DFT results

Q: What does GGA-PBEsol give for the (110) surface of AlN (Fm-3m) (4.3 Å film)?
A: The average nearest-neighbour interatomic distance is 1.986 Å, the slab thickness d between the centres of the outermost atoms is 2.799 Å and the shortest nearest-neighbor distance is 1.971 Å.